Calculated properties

clean Si(001) 2×1 surface terminated by two atomic layers of Ge, reaction Ge2H6(g) → GeH3* + GeH3* (dissociative adsorption; the two halves go to facing atoms of two dimer rows) at whichever two nearby dimer atoms give the lowest path (bare Ge and bare Ge), 2.36 nm² surface cell / r2SCAN+rVV10 / Ge-Ge distance at the transition state (a bond that the reaction forms, shorter of two) 2.72 Å / Ge-Ge distance at the transition state (a bond that the reaction forms, longer of two) 2.89 Å / Ge-Ge distance at the transition state (a bond that the reaction breaks) 2.68 Å / lower bound on the transition state's imaginary frequency 116 cm-1
restructured model of amorphous Si3N4 containing NH2 and NH, one impact of a neutral 25 eV Ar atom, incident along the normal, aimed at a point 0.1 Å from the highest Si atom, on a line that passes 0.60 Å from H 0.7 Å above the top and 0.66 Å from N at the top, slab at 0 K, depths below the host's highest atom, negative above it / r2SCAN molecular dynamics (remark: one trajectory, not a mean; a learned potential made the glass) / depth of the projectile (at 1.2 fs) -3.65 Å / depth of the projectile (at 7.1 fs) -3.00 Å / depth of the projectile (at 13 fs) -2.35 Å / depth of the projectile (at 19 fs) -1.74 Å / depth of the projectile (at 24.1 fs) -1.30 Å / depth of the projectile (at 26.5 fs) -1.12 Å
lanthanum- and cerium-doped Pca2_1 HfO2 with the two dopants on 12.5% and 6.25% of the cation sites respectively and 3.12% of the O sites vacant for charge compensation, σ = 0, single SQS configuration, Hf26La4Ce2O62 / PBEsol (remark: not checked against measurements; the polar phase is strongly distorted) / Hill bulk modulus 200 GPa / Hill shear modulus 86 GPa
bare W(110) vs. amorphous Si3N4, NH2 and NH densities 4.3 and 4.3 nm⁻², initial uptake of HfI4 after the inhibitor trimethoxy(propyl)silane (100 Pa; a layer with a one-molecule gap in each cell wherever it stays), P_prec = 10 Pa / transition-state theory on optB88-vdW//r2SCAN+rVV10 (no better than guessing on published processes) (remark: r2SCAN+rVV10 missed its lab check on sticking probabilities; first steps on ideal surfaces, not a film's selectivity; one patch of a glass that a learned potential made; the slab has a lower form; this approach missed its lab check on selectivity) / log10 of the uptake rate on W(110) over that on Si3N4 (150 °C) 0.0
amorphous In-Ga-Zn-O (In:Ga:Zn = 1:1:2), In atom (bonded to 5 O at 2.08 to 2.24 Å), defect-free, melt-quenched sample 5 / LAK on r2SCAN geometries (remark: such values missed their lab check, which had only other elements; a learned potential made the glass) / quadrupole coupling C_Q of ¹¹⁵In 75 MHz
Pt(CH2CHCH2)(CH2CCH2) adsorbate on Pt(111) / rev-vdW-DF2 (remark: this method missed its lab check) / formation energy (against Pt(s), CH4(g) and H2(g)) 4.79 eV
rutile tin dioxide (space group P4_2/mnm), (Si_Sn–V_Sn) defect complex, in the most stable geometry along its diffusion pathway / r²SCAN (remark: a rival form or path lies close; not checked against measurements) / lowest principal value of the elastic dipole (positive if it expands the crystal) (charge -4, Fermi level at the valence band top) -5.3 eV / middle principal value of the elastic dipole (positive if it expands the crystal) (charge -4, Fermi level at the valence band top) -4.3 eV / highest principal value of the elastic dipole (positive if it expands the crystal) (charge -4, Fermi level at the valence band top) -4.1 eV
amorphous Si2N2O, reaction Si-N + HBr → Si-Br + H-N of one molecule with one Si-N bond, at one 1.75 Å bond picked as typical, with the attacked Si bonded to 2 O and 2 N, and the leaving N to 3 Si at angles of 131° and 132° to the bond, in the product / r2SCAN+rVV10 (remark: a learned potential made the glass) / distance from the attacked Si to the leaving N 3.30 Å / distance from the attacked Si to the molecule's Br 2.23 Å / distance from the molecule's Br to the transferred H 3.07 Å / distance from the leaving N to the transferred H 1.01 Å
gaseous AsH(NHMe)2, name: bis(methylamino)arsine / ωB97M-V without VV10//ωB97X-D3(BJ) / dipole moment 1.80 D
amorphous indium gallium oxide with an atomic In:Ga ratio of 1:2, Ga atom (bonded to 5 O; to 6 O without the defect; 3.82 Å from the defect) at an O vacancy (charge +2; the missing O was bonded to 1 In and 2 Ga; nearest metals In at 1.9 Å, Ga at 2.0 Å, Ga at 2.1 Å, In at 3.3 Å and In at 3.4 Å) / HSE06 on r2SCAN geometries (remark: such values missed their lab check; a learned potential made the glass; includes a lasting rearrangement of the glass) / quadrupole coupling C_Q of ⁷¹Ga -21.4 MHz
monoclinic hafnium oxide, (Sr_Hf–H_i) defect complex, M_tot = 1 μ_B at q = -2, M_tot = 0 μ_B at q = -3 / r²SCAN (remark: one charge is never the lowest (negative U); the pair isn't bound at some charges; one vibration describes it poorly; the host also self-traps holes; such barriers missed their lab check, and real ones can be far lower) / Marcus capture barrier (hole capture at charge -3) 0.01 eV
TaSi2 (space group P6222), Li on Si's site, rich limits set by the pure elements or spontaneous vacancies, ignoring other compounds / r²SCAN (remark: not checked against measurements) / solution energy (Ta-rich, Li from bulk Li) 0.13 eV / solution energy (Si-rich, Li from bulk Li) 0.82 eV
HCl on clean Si(111)-(2×2) with adatoms and rest atoms, coverage 0.65 per nm², reacted: split into Cl (on Si) and H (on Si), 1 Cl-H bond opened / RPBE-D3//r2SCAN+rVV10 (remark: the same calculation in r2SCAN+rVV10 missed its lab check; other products may be lower) / reactive adsorption energy from the gas (negative if exothermic) -2.33 eV
gas-phase dissociative ionization e⁻ + InMe3(C2H4) → InMe2(C2H4)⁺ + CH3 + 2 e⁻ / ωB97M-V//ωB97X-D3(BJ) (remark: not checked against measurements) / thermochemical threshold energy at 0 K 8.18 eV
4H-silicon carbide, (F_i–O_i) defect complex, 4H, q = -1, C site (4 × Si at 1.88–1.90 Å) / r²SCAN / Bader charge of Si (one atom 1.4 Å from the defect's centre) 2.88 e / Bader charge of C (one atom 1.6 Å from the defect's centre) -1.49 e / Bader charge of C (mean over 2 atoms 2.4 Å from the defect's centre) -2.72 e / Bader charge of Si (mean over 2 atoms 2.4 Å from the defect's centre) 2.73 e / Bader charge of Si (mean over 2 atoms 2.8 Å from the defect's centre, the lower in value of 2 sorts there) 2.75 e / Bader charge of Si (one atom 2.8 Å from the defect's centre, the higher in value of 2 sorts there) 2.81 e
phosphosilicate glass (P/Si molar ratio 0.125, simulated as Si32P4O74), reaction P=O + H2O → P(OH)-OH of one molecule with one P=O bond, one reaction site chosen for a low transition state: 1.45 Å double bond, attacked P 4-fold coordinated by O, doubly bonded O coordinated to 1 P / PBE0-D3(BJ) on r2SCAN+rVV10 geometries (remark: the glass is a bond-switching model) / calculated gap of the cell at Γ (before the molecule comes) 7.85 eV / calculated gap of the cell at Γ (with the molecule beside it, before it reacts) 7.66 eV / calculated gap of the cell at Γ (at the transition state) 7.36 eV / calculated gap of the cell at Γ (in the product) 7.89 eV